Computed values

compound; symmetry; case; method; remark; result
the aqueous equilibrium [Ce(C2H5NO2)(OH)(H2O)5]³⁺ + C2H4NO2⁻ ⇌ [Ce(C2H5NO2)2(OH)2(H2O)4]²⁺; -; ligand, in any protonation state: glycinate; r²SCAN-D4/SMD//B3LYP-D4 with no outer waters; "the same calculation in ωB97M-V/SMD missed its lab check; the method's mean absolute error on like measurements is 10.1 log units"; log K for binding at 25 °C 15.4
Si52N56H16 supercell representing Si-rich amorphous SiN:H with 13 at% H; -; reaction Si-N + HCl → Si-Cl + H-N of one molecule with one Si-N bond, at one 1.78 Å bond picked for a low transition state, with the attacked Si bonded to 3 N and 1 Si, and the leaving N to 3 Si at angles of 103° and 113° to the bond, with the molecule beside it, before it reacts; r²SCAN+rVV10; the glass is a bond-switching model; "interatomic distance from the attacked Si center to the leaving-group N 1.79 angstrom; Si(attacked)–Cl(molecule) distance 3.61 angstrom; separation between the incoming molecule's Cl and the transferred H 1.30 angstrom; distance between the leaving N and the transferred H 2.11 angstrom"
carbon on the nitrogen site near the interface of SiO2 on polar-face GaN; -; interface 1 (SiO2 on Ga-polar GaN(0001)), 3.9 Å into the GaN; HSE06; "one site in one model; this method missed its lab check"; "(+1/0) charge transition level above the VBM of GaN 0.14 eV; (0/-1) charge transition level above the VBM of GaN 0.87 eV"
(0001) face of ruthenium with 25% of its hcp hollows filled by oxygen in a 2×2 superstructure; -; S atom (bonded to 3 Ru of the surface) of adsorbed atomic S, coverage 0.99 × 10¹⁴ cm⁻²; r²SCAN on r²SCAN+rVV10 geometries; -; "Q_Bader of S (ground state) -0.35 e; q_Bader(S) with the core hole (hole charge included) -0.36 e; number of electrons gained by the adsorbate on core-hole formation from Bader analysis, which overestimates the charge transfer 1.01"
zincite (ZnO); -; Li_{Zn}–Li_{i} pair, charge 0, atom: Li with 3 O at 1.81 to 1.96 Å, 1 Li at 2.07 Å and 4 Zn at 2.58 to 2.67 Å, part of the defect; r²SCAN ΔSCF; such values missed their lab check, which had only other elements; "ΔE_B(Li 1s) relative to Li_Zn (q = -1) 1.64 eV; initial-state component of the Li 1s XPS chemical shift, referenced to lithium substituting for zinc in the -1 charge state 1.87 eV; Li 1s XPS shift due to final-state effects (referenced to lithium substituting for zinc in the -1 charge state) -0.23 eV"
monoclinic Ga2O3; -; Al_{Ga}–Be_{Ga} pair, charge +1, spin 1, on the Ga site with 4 O at a mean 1.84 Å and the Ga site with 6 O at a mean 2.00 Å, about C1 symmetry, nucleus: O with 3 Ga at 1.87 to 1.98 Å, 4.65 Å from the atom with the most spin; HSE06; -; "¹⁷O isotropic hyperfine coupling constant -24.0 MHz; axial component of the ¹⁷O hyperfine tensor, (A∥ − A_iso)/2 -18.0 MHz; ¹⁷O nuclear quadrupole coupling e²Qq/h 1.60 MHz; asymmetry parameter η 0.11; spin density integrated over the atom's Voronoi cell 0.211 electrons; net s-electron spin within the atom's projector augmented-wave sphere 0.007 electrons"
gaseous AlHMeCl; -; name: chlorohydrido(methyl)aluminium; binary-encounter-Bethe (BEB) theory on G0W0 levels//ωB97X-D3(BJ); not checked against measurements; "⟨σ_ion v⟩ for Maxwellian electrons at kT_e = 2 eV 1.9e-16 m³/s; ⟨σ_ion v⟩ for Maxwellian electrons at kT_e = 3 eV 1.9e-15 m³/s; ⟨σ_ion v⟩ for Maxwellian electrons at kT_e = 5 eV 1.4e-14 m³/s; ⟨σ_ion v⟩ for Maxwellian electrons at kT_e = 10 eV 7.4e-14 m³/s"
H/Si(111) (1 ML, one H on each top Si); -; "surface Si atom (bonded to 2 Si, and to O and Cl of the adsorbate; 0.6 Å above the adsorbate-free surface's top heavy atom) beside reacted SOCl2 (split into ClOS (on Si) and Cl (on Si)), coverage 0.87 × 10¹⁴ cm⁻²"; r²SCAN on r²SCAN+rVV10 geometries; other products may be lower; "Q_Bader of Si (ground state) 1.27 e; q_Bader(Si) with the core hole (hole charge included) 0.58 e"
the aqueous cleavage of the Si-O bond of SiF3-OSn(OH)3 (a cluster model of a silicate of Sn) by HF with H3O⁺; -; 3 further explicit waters, etchant at 1 mol/L, its parts already together, associative path; ωB97M-V/SMD//B3LYP-D4; "this method missed its lab check; includes the metal's uptake of water; the metal may hold too few waters; forms with a further bridge, which can be much lower, were left out"; "G(reactant complex) − G(separated reactants) at 25 °C -64.6 kJ/mol; Gibbs energy of activation for TS1 measured from the separated reactants (Si-F formation and H transfer, 25 °C) -42.6 kJ/mol; G_rel of the 1st intermediate (adduct, T = 25 °C, referenced to separated reactants) -68.3 kJ/mol; G(TS2) − G(separated reactants) for H transfer at 25 °C -48.2 kJ/mol; ΔG(IM2) relative to isolated reactants (adduct, T = 25 °C) -60.1 kJ/mol; ΔG(TS3, Si–O formation) vs. separated reactants at 25 °C -49.2 kJ/mol"
initially bare cubic TaN(100), then modified (N replaced by 3 Cl: 5.2 per nm²); -; recoil ejection of Cl from the surface, kick along the outward normal to the Cl atom, which has 4 Cl-Ta bonds to the surface and is outermost, 0.77 nm² cell at 0 K, one trajectory after a recoil of 5.059 eV; r²SCAN molecular dynamics; the fragment may still share charge with the slab where its flight was stopped; "Cl restoring force (t = 10 fs) 1.71 eV/Å; Cl restoring force (t = 21.41 fs) 1.83 eV/Å; Cl restoring force (t = 34.43 fs) 1.47 eV/Å; Cl restoring force (t = 46.85 fs) 1.15 eV/Å; Cl restoring force (t = 63.48 fs) 0.72 eV/Å; Cl restoring force (t = 80.32 fs) 0.42 eV/Å"
amorphous Ga-Zn mixed oxide with a molar Ga-to-Zn ratio of 1:2; -; "Zn atom (bonded to 3 O; to 4 O without the defect; 2.55 Å from the defect) at an O vacancy holding one H (charge +1; as H on metal; the missing O was bonded to 1 Ga and 3 Zn; nearest metals Ga at 1.9 Å, Zn at 2.0 Å, Zn at 2.5 Å, Zn at 2.6 Å and Zn at 3.5 Å)"; LAK on r²SCAN geometries; "such values missed their lab check; a learned potential made the glass"; ⁶⁷Zn NMR quadrupolar coupling parameter C_Q 50.6 MHz
3C-SiC; F-43m; C_{Si}–P_{Si} pair, 3C polytype, charge +1, Cs symmetry, local vibrational mode: the highest of 6, mostly of atoms other than the defect's C and P, in a phonon gap; r²SCAN; -; "proportion of the vibrational mode's kinetic energy localised on one carbon atom 1.69 Å from the defect's carbon 0.21; kinetic-energy fraction of the mode carried by the higher-contributing of 2 C atoms 1.67 Å from the defect's C 0.10; fraction of the mode's kinetic energy on a nearby C atom (larger contribution of 2 such atoms) 0.07; kinetic energy fraction of the mode localized on a C neighbor at 1.81 Å from the defect P 0.06; proportion of the vibrational mode's kinetic energy localised on one carbon atom 1.72 Å from the defect's carbon 0.06; kinetic energy fraction of the mode localized on a C neighbor at 1.84 Å from the defect P 0.05"